Simulation summary

PBEsol, harmonic run on orthorhombic rubidium dysprosium copper selenide (RbDy2CuSe4) (space group Cmcm, No. 63) finished: mean force constant of Cu by PBEsol = 66 N/m
PBEsol, harmonic run on KNd2CuS4 (space group Cmcm) finished: mean force constant of Cu by PBEsol = 62 N/m